Calculated properties

With DFT-PBEsol, we obtain for a neutral C vacancy in HfZrCN [P3m1] (36-atom cell, from the pure elements) a formation enthalpy of 0.7 eV.